With r²SCAN+rVV10, we obtain for Mg single atom + 2 V_Se2 (adjacent columns) in free-standing 1H-WSe2 monolayer (remark: this method missed its lab check) a −ΔE_ads at the most stable site, relative to the free atom of 2.24 eV, an E_TS − E_free atom for penetration through the sheet of -0.42 eV, a ΔE at the most stable site vs. bulk Mg of -0.42 eV, a ΔE_TS for passing through the sheet (ref. bulk Mg) of 1.39 eV, an energy relative to an adatom on the pristine sheet at its deepest site of -1.97 eV and an energy change from an adatom on the pristine sheet to the transition state for crossing the sheet of -0.16 eV.
Calculations on the gas-phase reaction SiH2I2 + PH3 → PH2SiHI2 + H2 with r²SCAN-D4//ωB97X-D3(BJ) (remark: the same calculation in ωB97M-V missed its lab check on activation energies) yield a ΔH‡ (298 K, singlet path, vs. separated reactants) of 193.4 kJ mol⁻¹.
With HISS, we obtain for the H interstitial near the SiO2/4H-SiC(11-20) interface (on the a-SiO2 side, 1.8 Å from interface 1, bonds to O: 1 at charge +1, 1 at charge -1) (remark: one site in one model; a metastable level in HSE06; its rebonding leaves an atom further out short of a bond; the defect moves or rebonds away from this site; the H stays a proton, with its electrons on the stack's own atoms; its depth differs with its charge; the same calculation in HSE06 missed its lab check) a Fermi level above the 4H-SiC VBM at which charge states +1 and 0 have equal formation energy of 2.46 eV.
With r²SCAN, we obtain for a Si dangling bond (backed by three Si, a centre of the Pb family) with added SH near the interface of (001) silicon with a Si4O5N2 overlayer (0.9 angstroms inside the silicon from interface 1) (remark: one site in one model; the site was built around H, so may be tight; a lower structure may be missing; not checked against measurements) an E_B vs. free SH radical, positive if bound, constant charge 0 of 1.22 eV, an E_b(SH) relative to the isolated SH radical, E_b > 0 if bound, E_F = E_V of Si of 1.22 eV, a ΔE_b (positive if bound) vs. free •SH, E_F = (E_VBM + E_CBM)/2 of Si of 1.22 eV and an energy to remove the bound SH as a free radical, with E_F at the CBM of Si of 1.22 eV.
Calculations on interstitial H near the interface of amorphous Al2O3 on ZnO(11-20) (0.8 Å into ZnO from interface 1, bonded to 1 O in charge state +1 and to 2 Zn in charge state -1) with HISS (remark: one site in one model; a metastable level in HSE06; the same calculation in HSE06 missed its lab check) yield a Fermi level position above the ZnO VBM where the stable charge state changes between 0 and -1 of 1.79 eV.
With HISS, we obtain for a defect pair of substitutional C on the O site and substitutional Si on the Hf site (C_O–Si_Hf) in monoclinic HfO2 (O site, CN = 3 (Hf), d_avg = 2.08 Å, M = 1 μB (q = +3), 0 μB (q = +2)) (remark: it has rearranged away from the named sites; such barriers missed their lab check, and real ones can be far lower) an electron capture barrier E_b (classical, CCD, initial charge state q = +3) of 0.70 eV and a non-radiative electron-capture barrier by Marcus theory, starting from charge state +3 of 0.48 eV.
With r²SCAN+rVV10, we obtain for a wurtzite Al0.67Sc0.33N(0001) film sandwiched between two Mo(110) electrodes under short-circuit boundary conditions (8 cation planes thick, ordered alloy with zigzag chains of the rarer cation, bcc Mo strained to fit the film, single domain, with 1/3 O added for each outermost cation at its top interface, polarized away from the top interface) (remark: not checked against measurements; an interface reacted) a polarisation perpendicular to the film for its central atomic structure at E = 0, relative to the h-BN-like layered phase of 106.9 μC/cm2, an electric displacement field (D) at the film midplane of 106.9 μC/cm2 and an out-of-plane lattice strain in the center of the film relative to bulk under the same in-plane strain of 0.1 %.
Calculations on the reaction Ca(OCH3)* + CH3OH(g) → Ca(OCH3)2* + H* (on O) at a top Ca atom (originally bonded to 5 O) on bare CaO(100) (1.37 nm² cell) with RPBE//r²SCAN+rVV10 (remark: not checked against measurements) yield an energy change on ligand uptake of -0.55 eV.
With rev-vdW-DF2//r²SCAN+rVV10, we obtain for the reaction Cu* + Cl* + H(Me2amd)(g) → Cu vacancy + Cu(Me2amd)(g) + HCl(g) (Me2amd = N,N'-dimethylacetamidinate) at a top Cu atom (originally bonded to 3 Cl) on CuCl surface with (110) orientation (A = 1.60 nm² per surface cell) (remark: r2SCAN+rVV10 missed its lab check on which materials etch; the whole slab distorted, so it may not be the real surface) an overall reaction energy per atom removed of 3.44 eV.
With CCSD(T)//ωB97X-D3(BJ), we obtain for the gas-phase dissociative electron attachment e⁻ + Si(SiMe3)Cl3 → SiCl3 + SiMe3⁻ (remark: not checked against measurements) an E_th (thermochemical, 0 K) of 2.70 eV.
Calculations on polar Pca2₁ ZrO2 with cation-site fractions of 3.12% Sr and 3.12% Mo (no applied stress, one quasirandom Zr30SrMoO64 supercell, single-domain homogeneous reversal, Pbcm-mediated, O crossing from one side of the cation planes to the other) with HSE06 on r²SCAN+rVV10 geometries yield a calculated bandgap (at the transition state) of 3.15 eV.
With RPBE//rev-vdW-DF2, we obtain for the reaction 3 Al(CH3CH(CH2)CH3)3(g) + Ni(CH2CHCH2)2(g) → NiAl(s) + 2 Al(CH3CH(CH2)CH3)2(CH2CHCH2)(g) + 5 CH3C(CH2)CH3(g) + 5/2 H2(g) (remark: this method missed its lab check, putting depositions too far uphill) a reaction energy without zero-point or thermal corrections of 0.66 eV, a reaction Gibbs energy at 200 °C with all gaseous species at partial pressures of 1 bar of -3.91 eV, a reaction Gibbs energy at 300 °C with all gaseous species at partial pressures of 1 bar of -4.72 eV and a reaction Gibbs energy at 400 °C with all gaseous species at partial pressures of 1 bar of -5.54 eV.
With CCSD(T)//ωB97X-D3(BJ), we obtain for gaseous SiMe3(nBu) (name: butyltrimethylsilane) (remark: not checked against measurements) an ionization energy without geometry relaxation of 9.84 eV and a first adiabatic ionization energy of 8.83 eV.
With r²SCAN with semicore states, we obtain for an O atom (bonded to 1 In and 3 Zn at 1.95 to 2.13 Å) in amorphous mixed oxide of indium, gallium and zinc in the atomic proportions 1:1:4 (defect-free, melt-quenched sample 6) (remark: such values missed their lab check; a learned potential made the glass) a C_Q(¹⁷O) of -3.43 MHz.
With optB86b-vdW on r²SCAN geometries, we obtain for Al in an interstitial position (Al_i) in HfC [Fm-3m, #225] (remark: not checked against measurements) a dissolution energy of Al, referenced to bulk Al of 6.32 eV.
With r²SCAN on HSE06 geometries, we obtain for a defect pair of substitutional F on the O site and substitutional Y on the Zr site (F_O–Y_Zr) in HfZrO4 [Pc, #7] (polar orthorhombic phase, Hf and Zr in alternate (001) planes, charge +1, spin 1/2, on the O site with 1 Hf and 2 Zr at a mean 2.11 Å, about C1 symmetry, nucleus: O with 2 Hf at 2.09 to 2.13 Å and 1 Zr at 2.19 Å, 2.7 Å from the atom with the most spin) (remark: a lower, rearranged state exists; in a test radical the isotropic part was over 25% off the all-electron value) an isotropic ¹⁷O hyperfine constant A_iso of -10.5 MHz and an electron–nuclear dipolar coupling constant T for ¹⁷O (A∥ = A_iso + 2T) of -10.3 MHz.
With ωB97X-D3(BJ), we obtain for the NiHCl + SiH4 → NiH2 + SiH3Cl ligand-exchange transition state in the gas phase (triplet channel) a r(Si–Cl) for the bond being formed of 2.33 Å and a Mayer bond order between the bond-forming Si and Cl atoms of 0.63.
Calculations on the PtSe2/Al2Se3 heterobilayer with polar α-In2Se3-type Al2Se3 (1×1 PtSe2 on the tetrahedral side of a 1×1 polar layer strained to match, P toward PtSe2) with rev-vdW-DF2 (remark: not checked against measurements) yield a calculated bandgap of 0.41 eV.
With r²SCAN, we obtain for Zn2SnO4 (P4122) with 6.25% of the Zn sites occupied by Hf (1.5×10²¹ cm⁻³) (periodic neutral impurity centers of point group 2, first coordination shell of 6 O, pristine r2SCAN lattice vectors, non-SOC calculation) (remark: not checked against measurements; another form is close in energy, and other methods may prefer it) a cell volume times rms matrix element of the dopant potential between conduction states separated by 0.81 Å⁻¹ and lying 1.69 eV from the band edge of 25 eV Å³.
Calculations on Zn on Hf's site in HfSiO4 [I41/amd] (net spin 0 μB at charge 0 and 1 μB at charge -1, in a metastable form at charge -1) with HISS (remark: a lower electronic state was found; one charge is never the lowest (negative U); such values missed their lab check) yield an E(q = 0, R_eq of q = -1) − E(q = 0, R_eq of q = 0) of 3.30 eV and an E(q = -1, R_eq of q = 0) − E(q = -1, R_eq of q = -1) of 5.35 eV.
With RPBE, we obtain for an individual Bi atom on the (0001) surface of Ti (remark: the same calculation in r2SCAN+rVV10 missed its lab check on barriers) an E_d (hopping, easiest direction) of 0.050 eV.
With DD-r²SCAN + one-dimensional multiphonon theory with HSE06 coupling, we obtain for C on Al's site in alpha-Al2O3 [R-3c] (net spin 1 μB at charge 0 and 0 μB at charge -1) (remark: it has rearranged away from the named sites; other routes probably dominate; such values missed their lab check badly, and real capture can be far faster) a hole-capture cross section of the -1 charge state at room temperature, direct multiphonon process of 1.1e-24 cm².
Calculations on CH3CH2OH* → CH2CH2OH* + H* on Rh(111) precovered with 9.9 F/nm² (lateral cell area: 1.01 nm²) with r²SCAN+rVV10//rev-vdW-DF2 (remark: not checked against measurements; the slab's lower magnetic state isn't used) yield a reaction energy E_rxn, non-interacting separate adsorbates of 0.46 eV.
With r²SCAN-D4//ωB97X-D3(BJ), we obtain for the ligand redistribution RuOF4(g) + GeH4(g) → RuH(O)F3(g) + GeH3F(g) (remark: not checked against measurements; a species has a lower, rearranged form) a 298 K reaction enthalpy of -64.5 kJ mol⁻¹.
Calculations on substitutional B on the In site (B_In) in ZnInGaO4 [R3m, #160] (ordered supercell, q = +3, 1 unpaired electron, off-site B) with HSE06 yield a 4th shortest B···O contact distance among O atoms adjacent to B or to its initial position of 1.51 Å, a stretching constant k(B–O) for the 4th nearest O among atoms neighboring B or its starting site of 8.5 eV/Å², a 5th shortest B···O contact distance among O atoms adjacent to B or to its initial position of 2.46 Å, a stretching constant k(B–O) for the 5th nearest O among atoms neighboring B or its starting site of 2.4 eV/Å², a 6th shortest B···O contact distance among O atoms adjacent to B or to its initial position of 3.01 Å and a stretching constant k(B–O) for the 6th nearest O among atoms neighboring B or its starting site of 0.3 eV/Å².
With RPBE, we obtain for Zn diffusion in bulk hcp Ru (remark: the same calculation in r2SCAN missed its lab check) a diffusion activation energy Q, including any defect formation of 4.40 eV.
Calculations on an O atom (bonded to 1 In and 2 Ga; 3.20 Å from the defect) at an O vacancy (charge 0; the missing O was bonded to 1 In and 2 Ga; nearest metals Ga at 1.4 Å, Ga at 1.5 Å, In at 3.3 Å, In at 3.4 Å and Ga at 3.5 Å) in amorphous mixed oxide of indium, gallium and zinc in the atomic proportions 1:2:1 with r²SCAN (remark: such values missed their lab check; a learned potential made the glass; includes a lasting rearrangement of the glass) yield a C_Q(¹⁷O) of 5.22 MHz and an EFG asymmetry parameter η of 0.61.
With ωB97M-V//r²SCAN+rVV10, we obtain for the ligand transfer F* + AlCl3 → Cl* + AlFCl2, which hands Cl to a top Si atom (originally bonded to 3 N and 1 F) on β-Si3N4(0001) at a coverage of 6.0 F nm⁻² plus 6.0 NH nm⁻² (A = 1.50 nm² per surface cell) (remark: not checked against measurements) a pre-reaction adsorption energy, negative for a bound state of -1.06 eV, an energy of reaction between the separated reactants and the separated products of 0.38 eV, a reaction energy with products still adsorbed, relative to the separated reactants of -0.74 eV and an E_des of the gaseous product of 1.11 eV.
Calculations on the gas-phase dissociative electron attachment e⁻ + P(iPr)3 → P(iPr)2 + iPr⁻ with B2GP-PLYP-D3(BJ)//ωB97X-D3(BJ) (remark: not checked against measurements) yield an E_th (thermochemical, 0 K) of 3.04 eV.
With r²SCAN+rVV10, we obtain for a surface Ta atom (bonded to 5 N, and to Cl of the adsorbate; 0.5 Å below the adsorbate-free surface's top heavy atom) beside reacted SiH3Cl (split into SiH2 (on N and Ta), H (on Ta) and Cl (on Ta)) on clean (100) facet of the cubic polymorph of TaN (distorted structure) (at a coverage of 0.65/nm²) (remark: the thin slab distorts; the surface is metastable, as it has a lower form; other products may be lower) a minimum bond distance r_min(Ta–N) of 2.22 Å, a largest bond length d(Ta–N) of 2.33 Å and a d(Ta–Cl_ads) of 2.42 Å.
Calculations on the reaction RuCp2* → Ru(cyclo[CCHCHCHCH])(Cp)* + H* on Al-terminated RuAl(100) precovered with 16.1 H per nm² (lateral cell area: 1.61 nm²) with r²SCAN+rVV10//rev-vdW-DF2 (remark: the same calculation in rev-vdW-DF2 missed its lab check on clean surfaces' barriers; the barrier may be too high, as the path starts above the reactants' lowest state; the barrier may be too low, as DFT didn't follow the whole path; any barrier to entering the layer is left out) yield a transition-state level on the energy profile, with the gas-phase reactant as zero of -0.94 eV.
With HSE06 on r²SCAN geometries, we obtain for an In atom (neighbours O at 2.07, 2.08, 2.13, 2.14 and 2.18 Å; nearest metal Zn at 2.82 Å; 5.03 Å from the defect) at an O vacancy holding one H (charge 0; as H on metal; the missing O was bonded to 2 In and 1 Zn; nearest metals Zn at 2.0 Å, In at 2.1 Å, In at 2.6 Å, Zn at 2.8 Å and Zn at 3.0 Å) in amorphous In-Zn oxide (In:Zn = 1:5) (remark: a learned potential made the glass; it may ionize in a larger cell; this form is never the stable one in HSE06) a s-channel spin population in the atom's projector augmented-wave sphere of 0.003 electrons, an α minus β p-electron population in the atom's PAW sphere of 0.003 electrons and an atomic d spin population ρ_d within the PAW radius of 0.001 electrons.